[SOGGA] FeIr4Co3 (I4/mmm), neutral Fe-on-Ir antisite, 32-atom cell, from the pure elements (remark: doubtful: it includes the strain energy of another functional's geometry): E_form = 0.35 eV
[SevenNet-0 (machine-learned potential)] Ti2CGe MAX phase, neutral Ti vacancy (VTi), 32-atom host supercell, chemical potentials taken from the elemental phases: E_form = 3.99 eV
[MS1] hexagonal Mo1 Se4 W1 (P-6m2), neutral F at an interstitial site (F_i), 24-atom host supercell, chemical potentials taken from the elemental phases (remark: doubtful: it includes the strain energy of another functional's geometry): E_form = 0.19 eV
[r2SCAN+D3(BJ)] monoclinic As2 Na1 Pt1 Rb1 (C2/c), neutral Na vacancy (VNa), 30-atom host supercell, chemical potentials taken from the elemental phases: E_form = 1.43 eV
[r2SCAN] orthorhombic Ge1 Si2 Sn1 (I2_12_12_1), neutral Si on the Ge site (SiGe), 32-atom host supercell, chemical potentials taken from the elemental phases: E_form = 0.12 eV
[MACE-MPA-0 (machine-learned potential)] ZnAl4O7 (C2/c), neutral Al vacancy (site 2 of 2), 48-atom cell, from the pure elements: E_form = 11.84 eV
[r2SCAN] HgZn3SeTe3 (Amm2), neutral Zn vacancy (next to 2 Se and 2 Te), 32-atom cell, from the pure elements: E_form = 1.98 eV
[MS1] monoclinic Ge5 Si1 Sn4 (Cm), neutral Sn vacancy (VSn) (site 3 of 4), 30-atom host supercell, chemical potentials taken from the elemental phases (remark: doubtful: it includes the strain energy of another functional's geometry): E_form = 1.64 eV
[r2SCAN+SOC] hexagonal Ir1 La3 Pd2 Sn3 (P-62m), neutral Pd on the La site (PdLa), 27-atom host supercell, chemical potentials taken from the elemental phases (remark: doubtful: it includes the strain energy of another functional's geometry): E_form = 2.95 eV
[MACE-MPA-0 (machine-learned potential)] YNb2Ru3 (P4/mmm), neutral Ru-on-Nb antisite, 24-atom cell, from the pure elements: E_form = 1.56 eV
[r2SCAN+D3(BJ)-ATM] orthorhombic Au2 K1 Na1 Se2 (Amm2), neutral interstitial Na (Na_i), 24-atom host supercell, chemical potentials taken from the elemental phases: E_form = 0.67 eV
[r2SCAN+SOC] MgAgSn (I4/mmm), neutral B interstitial, 30-atom cell, from the pure elements (remark: doubtful: it includes the strain energy of another functional's geometry): E_form = 2.36 eV
[HSE06] Fe-langasite Ba3Fe3Si2TaO14, neutral interstitial Si (Si_i), 46-atom host supercell, chemical potentials taken from the elemental phases (remark: not the ground state; doubtful: it includes the strain energy of another functional's geometry): E_form = -1.40 eV
[SG4] hexagonal Sc1 Se1 (P6_3/mmc), neutral Sc vacancy (VSc), 32-atom cell, Sc-rich growth conditions (remark: doubtful): E_form = 1.24 eV
[HSE06] tetragonal In1 Mg2 Rh4 Ti1 (P4/mmm), neutral Rh vacancy (VRh), 32-atom host supercell, chemical potentials taken from the elemental phases (remark: doubtful: it includes the strain energy of another functional's geometry): E_form = 2.34 eV
[PET-OMAD-S (machine-learned potential)] rhombohedral Ga2 In2 S3 Se3 (R3), neutral S on the Se site (SSe), 40-atom host supercell, chemical potentials taken from the elemental phases: E_form = -0.25 eV
[PBEsol] monoclinic In3 N8 Sc4 Y1 (C2/m), neutral N vacancy (VN) (next to 2 In, 2 Sc and 2 Y), 32-atom host supercell, chemical potentials taken from the elemental phases: E_form = 2.38 eV
[LDA] monoclinic Cu2 Ge1 S3 Te1 Zn1 (Cm), neutral Zn vacancy (VZn), 32-atom host supercell, chemical potentials taken from the elemental phases (remark: doubtful: it includes the strain energy of another functional's geometry): E_form = 1.70 eV
[PBEsol] CsTiTe2 (C2/c), neutral Te-on-Ti antisite, 32-atom cell, from the pure elements: E_form = 1.88 eV
[HSE06] Cs2AgCl3 (Pnma), neutral H interstitial, 48-atom cell, from the pure elements: E_form = 1.75 eV
[HSE06] CuBiHfS4 (Imma), neutral S interstitial, 28-atom cell, from the pure elements (remark: doubtful: it includes the strain energy of another functional's geometry): E_form = 1.51 eV
[N12] tetragonal Ca2 Cu4 Si3 Zn1 (P-4m2), neutral Si vacancy (VSi) (4-fold site), 30-atom host supercell, chemical potentials taken from the elemental phases (remark: doubtful: it includes the strain energy of another functional's geometry): E_form = 2.10 eV
[PBEsol] CrAl7 (Fm-3m), neutral Cr vacancy, 32-atom cell, Al-rich: E_form = 0.24 eV
[LDA] tetragonal Be1 Cd1 Hg6 Se8 (P-42m), neutral Se vacancy (VSe) (next to 1 Cd and 3 Hg), 32-atom host supercell, chemical potentials taken from the elemental phases (remark: doubtful: it includes the strain energy of another functional's geometry): E_form = 2.06 eV
[HSE06] trigonal Cu1 Ga1 Mg3 Y3 Zn1 (P3), neutral Mg vacancy (VMg), 27-atom host supercell, chemical potentials taken from the elemental phases (remark: doubtful: it includes the strain energy of another functional's geometry): E_form = 1.72 eV
[PBEsol] monoclinic Ge9 Si5 (Cm), neutral Si vacancy (VSi) (site 1 of 5), 42-atom cell, Si-rich growth conditions: E_form = 2.51 eV
[vdW-DF2] triclinic Cl4 N1 V1 (P-1), neutral interstitial N (N_i), 36-atom host supercell, chemical potentials taken from the elemental phases (remark: doubtful: it includes the strain energy of another functional's geometry): E_form = 0.77 eV
[PBEsol] Hf3ZrO8 (C2/m), neutral Hf vacancy (site 2 of 2), 36-atom cell, from the pure elements: E_form = 17.67 eV
[MACE-MPA-0 (machine-learned potential)] tetragonal La2 O2 Sn3 Y4 (I4/mmm), neutral O vacancy (VO), 33-atom host supercell, chemical potentials taken from the elemental phases: E_form = 6.70 eV
[PBEsol] orthorhombic Fr1 I4 Tl3 (Cmmm), neutral Tl on the I site (TlI) (next to 1 Fr and 5 Tl), 32-atom host supercell, chemical potentials taken from the elemental phases: E_form = 3.56 eV
[PBEsol] VPd14Ga (P4/mmm), neutral Pd vacancy (site 1 of 5), 32-atom cell, from the pure elements: E_form = 1.46 eV
[SevenNet-l3i5 (machine-learned potential)] rhombohedral Ir1 O12 Y6 (R-3), neutral O vacancy (VO) (next to 4 Y), 38-atom host supercell, chemical potentials taken from the elemental phases: E_form = 1.65 eV